{"compound": "Ni2Pt3", "space_group": "P-1, No. 2", "system": "O_i", "method": "DFT-r2SCAN", "binding energy of one added O atom [eV]": 0.19, "volume that one added O atom takes up [Å³]": 10.1, "change of the cell's net moment with one O atom added [μB]": 0.45}
{"compound": "cubic nickel diphosphide", "system": "O_i", "method": "DFT-r2SCAN", "binding energy of one added O atom [eV]": 0.08, "volume that one added O atom takes up [Å³]": 12.3, "change of the cell's net moment with one O atom added [μB]": 0.00}
{"compound": "HfZr5N4", "space_group": "C2/m, No. 12", "system": "O_i", "method": "DFT-r2SCAN", "binding energy of one added O atom [eV]": 5.40, "volume that one added O atom takes up [Å³]": -2.4, "change of the cell's net moment with one O atom added [μB]": 0.00}
{"compound": "MnP-type iridium monosilicide", "space_group": "Pnma, No. 62", "system": "O_i", "method": "DFT-r2SCAN", "remark": "with the framework broken", "binding energy of one added O atom [eV]": 0.20}